First-principles data

crystal & space group & case & method & calculated band gap [eV] \\
\hline
CaMg2As2 & P-3m1 & at 2 GPa & GW (G₀W₀@PBE) & 1.96 \\